Computed values

According to AM05, Hf2Pt3 (space group I4/mmm) has an energy of formation of -1.10 eV/atom.
At the PET-OMat-S (machine-learned potential) level, YPt2Cu (space group P4/mmm) (on the lattice of YPt2Pd) shows a lowest optical phonon at the zone centre (negative if imaginary) of 66.77 cm⁻¹.
According to HSE, SrAgO2 (space group P4/mmm) (ε_[001] = +1.6%, uniaxial) has a calculated band gap of 0.00 eV.
At the MS2 level, SrLuAuSTe2 (space group Cmcm) (remark: doubtful: it includes the strain energy of another functional's geometry) shows an energy of formation of -1.29 eV/atom.
According to rMS-RPBEl, BeCdSeTe (space group Pmm2) (ε_[001] = +0.5%, uniaxial) has a volume of 25.9 Å³/atom.
At the DFT-LDA level, LaCeY6Ag4 (space group I4/mmm) shows a net moment of 0.00 μB/atom.
According to GGA-PBEsol, Ca2InSbO6 (space group C2/m) (biaxial ε_∥ = -1.6%, (100) plane) has a lowest optical phonon at the zone centre (negative if imaginary) of 16.76 cm⁻¹, a mean electronic relative permittivity of 4.280 and a long-wavelength refractive index (mean over directions) of 2.069.
According to GGA-PBEsol, ordered Mg0.2Hg0.8O (space group I4/m) (keeping the MgCd4O5 lattice) has a density of states within about 0.2 eV of the Fermi level of 0.252 states/eV per atom.
According to r²SCAN, Sr2CaO3 (space group P-3m1) (-1% biaxial strain in the (0001) plane) (remark: without LO-TO splitting) has a top optical phonon of 487 cm-1.
At the r²SCAN level, Zn3STe2 (space group Imm2) shows a static permittivity of 10.3.
At the r²SCAN level, ordered Hf0.5Ti0.5Fe5 (space group C2/m) (remark: doubtful) shows a density of 8.602 g/cm³, a mean distance to the nearest neighbour of 2.479 Å, a lattice constant a of 8.279 Å, a lattice constant b of 8.126 Å, a lattice constant c of 4.955 Å and a β of the conventional cell of 114.6 °.
At the PBEsol+U level, VInF3 (space group Pm-3m) shows a volume of 14.5 Å³/atom.
At the MS0 level, Mn3V2O8 (space group P-1) (on the lattice of Zn3V2O8) shows a net moment of 1.15 μB/atom.
According to GGA-PBEsol, ordered AlAs0.25Sb0.75 (space group Pmm2) (keeping the Ga4AsSb3 lattice) has a calculated smallest direct gap of 0.751 eV.
According to r²SCAN, YScO3 (space group Imma) (at 5 GPa) has a lattice constant a of 5.542 Å, a lattice constant b of 7.994 Å, a lattice constant c of 5.485 Å, a density of 4.971 g/cm³, a mean distance to the nearest neighbour of 2.089 Å and a shortest distance from Sc to its first shell of neighbours of 2.044 Å. Measurements on YScO3 (perovskite, Pnma) at ambient pressure find a density of 4.931 g/cm³ (from unit-cell volume).
At the AM05 level, L11 PtCu shows a resistivity times mean free path, ρλ (in the basal plane) of 6.708 10⁻¹⁶ Ω m² and a resistivity times mean free path, ρλ (along c) of 14.76 10⁻¹⁶ Ω m².